Simulation summary

Crystal, Space group, Theory, Heat of formation [eV/atom], measured
ThUPt2, Pmmn, r²SCAN, -1.07, -
Al4 Pd4 Ru1 Sn2, P-3m1, r²SCAN, -0.63, -
La1 Si1, Cmcm, GGA-PBEsol, -0.77, La1 Si1 (Pnma): formation enthalpy = -130 kJ/mol (298 K)
Al1 As1 Te1 Zn1, P-42₁m, r²SCAN, -0.55, -
N23 W22, Cmmm, r²SCAN, -0.45, -
Al2 As1 Ir5 Na1 Zn2, P4/nmm, r²SCAN, -0.44, -
silver subfluoride (Ag2F), P-3m1, r²SCAN, -0.85, "formation enthalpy = -210.7 kJ/mol (anti-CdI2 type, 298 K)"
As1 In1 Mg1 Te1, R3m, r²SCAN, -0.67, -